Computed values

formula; symmetry; system; method; remark; result
amorphous InGaZnO4 cooled from the melt at 270 K/ps; -; "14 O atoms (those within 4 Å of the defect) at an O vacancy (charge +2; the missing O was bonded to 1 In and 2 Zn; nearest metals Zn at 1.9 Å, Zn at 2.3 Å, In at 2.4 Å, Zn at 3.3 Å and In at 3.3 Å)"; r2SCAN; "not checked against measurements; a learned potential made the glass; without the cell's charged background, about 0.2 eV higher per unit of positive charge"; mean initial-state O 1s binding-energy shift (relative to the same atoms without the defect) 0.04 eV
amorphous Si3N4 at coverages of 4.3 NH2/nm² and 4.3 NH/nm² after conversion of one N-H* site to N-MoF5* by MoF6 with release of HF; -; reaction MoF5* + H2 → MoHF4* + HF, 10 Pa gas pressure, 1.16 nm² cell; transition-state theory on optB88-vdW//r2SCAN+rVV10; "not checked against measurements; its edge-sharing tetrahedra may be unusually reactive; one patch of a glass that a learned potential made; the precursor's own reaction is doubtful; the slab has a lower form"; "Arrhenius activation energy of desorption of the gaseous product (250 °C) 0.60 eV; log10 of the rate constant of desorption of the gaseous product in s⁻¹ (250 °C) 9.9"
calcium platinum germanide (CaPt2Ge2); P4/nmm, No. 129; structure optimized with r2SCAN; HSE06 + Boltzmann transport with a constant relaxation time; "the same calculation in r2SCAN missed its lab check on Hall coefficients for a constant mean free path; the mean Hall coefficient's sign depends on the scattering that is assumed; so anisotropic that a polycrystal's value can lie far from the mean"; "ordinary weak-field Hall coefficient at 295 K (negative if electron-like) (field along a) 0.378 ×10⁻¹⁰ m³/C; ordinary weak-field Hall coefficient at 295 K (negative if electron-like) (field along c) -0.294 ×10⁻¹⁰ m³/C; ordinary weak-field Hall coefficient at 295 K (negative if electron-like) (averaged over directions) 0.154 ×10⁻¹⁰ m³/C"
subsurface interstitial H under the Mo(110) surface; -; 1.8 H atoms/nm², most stable site 2.15 to 4.3 Å deep; rev-vdW-DF2; -; "vibrational frequency of H in the fixed host (lowest of three modes) 1038 cm⁻¹; vibrational frequency of H in the fixed host (middle of three modes) 1471 cm⁻¹; vibrational frequency of H in the fixed host (highest of three modes) 1502 cm⁻¹"
α-cristobalite SiO2(101) surface with 4.9 single silanol groups per nm²; -; "Si atom (in C3H9O3Si; bonded to 3 O, and to O of the surface) of the adsorbed product of the step O-H* + SiPh(OMe)3 → O-Si(OMe)3* + C6H6, 0.61 nm⁻² coverage"; r2SCAN ΔSCF on r2SCAN+rVV10 geometries; "its lab check passed, but had no case like this; the product may have lower forms"; "core-level Si 2p3/2 binding energy (from the vacuum level of the adsorbate-free surface, calibrated to one measured line) 108.48 eV; core-level Si 2p3/2 binding-energy shift (relative to the substrate's own line) -0.16 eV; initial-state part of the Si 2p3/2 shift (relative to the substrate's own line) -0.25 eV; final-state (screening) part of the Si 2p3/2 shift (relative to the substrate's own line) 0.09 eV"
zinc-blende GeSi; F-43m; Nb on Si's site, ordered model, charge -1, 2 unpaired electrons; r2SCAN; -; displacement of Nb from the lattice site 0.01 Å
3C-carborundum; -; O-vacancy pair (OC–VSi), 3C polytype, charge -1, spin 1/2, about Cs symmetry, nucleus: C with 4 Si at 1.88 to 1.91 Å, 2.94 Å from the atom with the most spin, mean of 2 alike; r2SCAN on HSE06 geometries; in a test radical the isotropic part was over 25% off the all-electron value; "isotropic ¹³C hyperfine coupling a 18.7 MHz; axial ¹³C hyperfine coupling b (A∥ = a + 2b) 3.97 MHz"
polar orthorhombic (Pca2_1) Hf0.5Zr0.5O2, La on 3.12% of cation sites, Y on 3.12% of cation sites, compensating O vacancies on 1.56% of O sites; -; no applied stress, random alloy modelled by one Hf15Zr15LaYO63 SQS, single-domain, axis convention: 1 the longest axis, 3 parallel to P on the fluorite-referenced branch; r2SCAN+rVV10; -; "clamped-ion piezoelectric constant e33 0.59 C/m²; internal-strain part of the piezoelectric constant e33 -2.17 C/m²; clamped-ion elastic constant C33 424 GPa"
gaseous V(NMe2)⁻; -; quartet, anion of: (dimethylamido)vanadium; ωB97X-D3(BJ); -; zero-point energy 2.186 eV
rock-salt Al0.67Sc0.33N doped with 8.33 at.% Ga (cation basis); -; fully relaxed, single Al28Sc16Ga4N48 SQS; HSE06 on r2SCAN+rVV10 geometries; the same calculation in r2SCAN+rVV10 missed its lab check; energy relative to the wurtzite phase 153.6 meV per formula unit
clean (110) facet of W; -; "reaction C3H9Si* + H2O → C3H10Si + OH* at a full inhibitor layer of chlorotrimethylsilane (bound by SiMe3Cl → SiC3H9* + Cl*; 2.0 per nm²), 10 Pa gas pressure, 1.48 nm² cell"; transition-state theory on optB88-vdW//r2SCAN+rVV10; "r2SCAN+rVV10 missed its lab check on layers' densities and losses; the products lie above the transition state"; log10 of the reaction probability per collision (250 °C) -1.7
amorphous 2:3:1 indium-gallium-zinc oxide; -; "H atom (of a hydroxyl; nearest O at 0.992 and 1.64 Å; its O has Zn at 1.96 Å (which has 4 O), In at 2.20 Å (4 O), In at 2.23 Å (6 O)) at interstitial H (charge -1; as a hydroxyl; nearest metals Zn at 2.5 Å, Ga at 2.6 Å, In at 2.8 Å, In at 2.9 Å and In at 3.0 Å)"; r2SCAN; "such values missed their lab check, which had only other elements; a learned potential made the glass; metals trap two of the electrons, and in HSE06 such forms are almost never as stable as charge +1; includes a lasting rearrangement of the glass"; "quadrupole coupling C_Q of ²H 0.209 MHz; field-gradient asymmetry η 0.01"
fcc Al(111) under a thin melt-quenched SiOCH layer; -; layer of 52 atoms per nm², mean of 2 samples, 111 Å² surface cell; r2SCAN + Boltzmann transport; "this method missed its lab check; a learned potential made the layer"; "diffuseness 1 - p of electron scattering (share of drift momentum lost, 0 if specular) 0.867; added resistivity times thickness per surface of a thick film 8.21 μΩ cm nm"
Si(110) surface with each topmost Si atom capped by one hydrogen atom; -; reaction Si-H* + SiH3Me → Si-SiH2Me* + H2 (SiH3Me = methylsilane), 10 Pa gas pressure, 1.25 nm² cell; transition-state theory on ωB97M-V//r2SCAN+rVV10; "r2SCAN+rVV10 missed its lab check on sticking probabilities; a lower path may exist"; "log10 of the net rate per site in s⁻¹, ignoring competing reactions (150 °C) -29.3; log10 of the net rate per site in s⁻¹, ignoring competing reactions (250 °C) -23.4; log10 of the net rate per site in s⁻¹, ignoring competing reactions (350 °C) -19.3; log10 of the net rate per site in s⁻¹, ignoring competing reactions (450 °C) -16.4"
O on N's site in a stack of monoclinic ZrO2(010) between TiN(001) electrodes; -; electrode side of interface 1, 4.2 Å from the interface, 6 Ti neighbours, 9.2×10¹³ /cm²; r2SCAN; "one site in one model; not checked against measurements"; formation energy at the electrode's Fermi level (against O2 molecules and N2 molecules) -1.81 eV
H + Te system (two neutral atoms in free space); -; state: lowest found, energy reference: free atoms; scalar-relativistic LDA; not checked against measurements; "interaction energy (0.05 Å apart) 9689.0 eV; interaction energy (0.07 Å apart) 6046.2 eV; interaction energy (0.1 Å apart) 3508.7 eV; interaction energy (0.125 Å apart) 2426.7 eV; interaction energy (0.15 Å apart) 1771.8 eV; interaction energy (0.2 Å apart) 1057.9 eV"
polar Pca2₁ phase of ZrO2 with 3.12 cat.% Sr and compensating vacancies on 1.56% of O sites; -; (001) film, equibiaxial strain -1%, one SQS realization (Zr31SrO63), lowest unconstrained path found for polarization switching in 32 f.u.; HSE06 on r2SCAN+rVV10 geometries; not checked against measurements; switching barrier 31.0 meV per formula unit
5-atom In cluster on hydroxylated α-Al2O3(0001), with 15.3 bridging OH per nm²; -; no reaction with the surface; PBEsol; "the same calculation in r2SCAN+rVV10 missed its lab check; the flat form isn't level"; energy of the heaped or upright form less the flat-lying form -0.23 eV
Al3Zr; I4/mmm; randomly placed Zr atoms on Al sites, D023 structure, 12.0 per 100 lattice sites, or 16% of the Al sites; PBEsol; -; "typical distance from Zr to the nearest Zr 2.98 Å; typical distance from Zr to the nearest Al 2.84 Å; typical distance from Al to the nearest Al 2.84 Å"
wurtzite beryllium monoxide; P63mc, No. 186; P incorporated on the O sublattice (PO), net charge -1 e; PBEsol (partly with r2SCAN force constants) + T-matrix; "not checked against measurements; the defect's scattering is probably a little low; a weak resonance can come from the cell's size; the change in the bonds probably reaches beyond the atoms calculated"; resonant phonon-scattering frequency 6.9 THz
first transition state in the aqueous oxidation of the Ge-Ge bond of GeH(SiH3)2-GeH3 (a cluster model of SiGe) by HO2⁻; -; "3 further explicit waters, etchant at 1 mol/L, multistep oxidation; at this point: Ge-O forms and Ge-Ge breaks"; B3LYP-D4/C-PCM; -; "Ge-Ge distance (bond to the leaving group) 3.734 Å; magnitude of the imaginary frequency 33 cm-1"
amorphous Ga2O3; -; "O atom (bonded to 3 Ga; 2.91 Å from the defect) at an O vacancy (charge +2; the missing O was bonded to 3 Ga; nearest metals Ga at 1.7 Å, Ga at 2.0 Å, Ga at 2.0 Å, Ga at 3.0 Å and Ga at 3.5 Å)"; LAK on r2SCAN geometries; "such values missed their lab check; a learned potential made the glass; includes a lasting rearrangement of the glass"; quadrupole coupling C_Q of ¹⁷O 6.10 MHz
monolayer WSe2 capped with one MoSSe layer (Se-Mo-S, S facing up) in AbA CaC stacking order; -; stacking listed bottom to top, anions in uppercase, layers strained to a common in-plane lattice constant; HSE06 on r2SCAN+rVV10 geometries; not checked against measurements; calculated band gap 1.61 eV
a free-standing (101) film of 5 cation layers cut from tetragonal (P42/nmc) ZrO2; -; indexed on a 3.6 × 3.6 × 5.2 Å cell, at +3% biaxial strain, bare; r2SCAN+rVV10; "not checked against measurements; it may have no barrier to the lower form; only metastable"; "effective coordination number in cation layer 1 (counted from the surface, mean of both faces) 5.4; effective coordination number in cation layer 2 (counted from the surface, mean of both faces) 6.4; effective coordination number in cation layer 3 (counted from the surface, mean of both faces) 6.3"